DFT results

Compound	System	Method	Remark	Result
amorphous HfO2 film surface with an areal OH density of 6.7/nm²	reaction [C4H7O2]* + HfCl4 → Cl* + [C4H7O2]HfCl3* at a full inhibitor layer of butanoic acid (bound by nPrCOOH + OH* → C4H7O2* + H2O; 5.0 per nm²), 1.19 nm² cell	ωB97M-V//r²SCAN+rVV10	not checked against measurements; in the adsorbed product the ligand only bridges to the surface; one patch of a glass that a learned potential made	ΔE_rxn (separated reactants → adsorbed products) -0.43 eV
methylated amorphous SiO2 (a model of SiOCH), with 2.8 Si-CH3 and 1.4 OH per nm²	reaction [C7H18NO2Si]* + Ru(tmm)(CO)3 → [C7H18NO2Si]Ru(tmm)(CO)2* + CO (Ru(tmm)(CO)3 = tricarbonyl(trimethylenemethane)ruthenium) at a full inhibitor layer of (3-aminopropyl)triethoxysilane (bound by APTES + H* → SiC7H18NO2* + C2H6O; 0.7 per nm²), 1.45 nm² cell	HSE06-D3(BJ)//r²SCAN+rVV10	not checked against measurements; one patch of a glass that a learned potential made; the slab may have a lower form	ΔE_rxn (separated reactants → adsorbed products) 0.14 eV; reaction energy from the separated reactants to the separated products 0.34 eV